## oxygen vacancy (V_O) close to the interface between amorphous La2O3 and amorphous SiO2, 6.1 Å deep in the a-La2O3 layer measured from interface 1, bonded to 4 La
HSE06 results
remark: one site in one model; the glass itself may hold the carrier; includes a wider rearrangement of the stack; not converged with the cell's size; this method missed its lab check; includes rebonding
vertical level above valence band of amorphous La2O3 (charge +1 to 0): 4.62 eV
relaxation energy after the vertical transition (charge +1 to 0): 0.68 eV
vertical level above valence band of amorphous La2O3 (charge 0 to +1): 3.10 eV
relaxation energy after the vertical transition (charge 0 to +1): 0.84 eV
mass-weighted displacement ΔQ between the charge states (+1/0): 18.8 amu^½ Å

## Nb (Im-3m), dissolved Ir
RPBE on r2SCAN geometries results
remark: the same calculation in r2SCAN missed its lab check
equilibrium activation energy of diffusion as an interstitial, from its most stable site: 3.70 eV

## amorphous In-Ga-Zn oxide (In:Ga:Zn = 1:3:6), O atom (bonded to 1 Ga and 2 Zn; 3.84 Å from the defect) at interstitial H (charge +1; as a hydroxyl; nearest metals Zn at 2.3 Å, Zn at 2.4 Å, Zn at 2.5 Å, Ga at 2.8 Å and Zn at 2.8 Å)
r2SCAN results
remark: not checked against measurements; a learned potential made the glass; without the cell's charged background, about 0.2 eV higher per unit of positive charge; with the core hole its sign may differ
initial-state O 1s binding-energy shift (relative to its element's mean in the defect-free film): -0.49 eV
initial-state O 1s binding-energy shift (relative to the same atom without the defect): 0.09 eV

## ordered Hf0.5Zr0.5O2 (Pc), W-vacancy pair (WHf–VO), ordered alloy, lowest-energy configuration for each charge state
r2SCAN results
remark: the spin is unsure; not checked against measurements
relaxation volume (charge +2, Fermi level at the valence band top): -5.4 Å³
relaxation volume (charge +2, Fermi level at the conduction band bottom): -1.2 Å³
slope of the formation energy with tensile biaxial strain in the (001) plane (charge +2, Fermi level at the valence band top): 35 meV/%
slope of the formation energy with tensile strain under uniaxial stress along [100] (charge +2, Fermi level at the valence band top): -34 meV/%

## Ge(OH)2F-GeH3 + HO2⁻ reaction (aqueous Ge-Ge oxidation, cluster model of Ge), multistep oxidation in 1 M etchant with 3 extra explicit solvent waters
PBE0-D3(BJ)/SMD//B3LYP-D4 results
remark: this method missed its lab check; the change with temperature is unreliable; ωB97M-V's barriers for Ge and SiGe are far above those from measured etch rates
log10 of the Eyring rate per bond in s⁻¹ (80 °C, 1 mol/L of etchant): 3.7

## Ti2N (P42/mnm), Ar migration by the interstitial mechanism, at the highest saddle for diffusion in three dimensions, Ar next to 6 Ti and 6 N, host N displaced off the lattice sites
r2SCAN results
shortest Ar-Ti distance: 2.30 Å
shortest Ar-N distance: 2.50 Å
distance of Ar from the nearest ideal Ti site (an occupied one): 1.70 Å
distance of Ar from the nearest vacated N site: 2.5 Å

## monoclinic HfO2 (P2_1/c), S-Sr pair (SO–SrHf), charge +2, on the O site with 3 Hf at 2.04 to 2.14 Å, atom: O with 1 S at 1.65 Å, 2 Hf at 2.10 to 2.39 Å and 1 Sr at 2.44 Å, 1.6 Å from the defect
PBEsol ΔSCF on r2SCAN geometries results
remark: such values missed their lab check
core-level O 1s binding-energy shift (relative to the same site in the perfect crystal): 2.23 eV
core-level O 1s binding-energy shift (relative to the mean over O's sites in the perfect crystal): 2.00 eV

## clean GaAs(110) slab, Co atom (bonded to 7 C, and to Ga of the surface) of intact adsorbed CoCp(CO)2, adsorbate coverage of 0.74 per nm²
r2SCAN ΔSCF on r2SCAN+rVV10 geometries results
remark: its lab check passed, but had no case like this; its calibration, in a metal, may not carry over; less sure, as electrons probably drifted into a level that the hole pulls down; less sure for a transition metal in a compound
core-level Co 2p3/2 binding energy (from the vacuum level of the adsorbate-free surface, calibrated to one measured line): 785.97 eV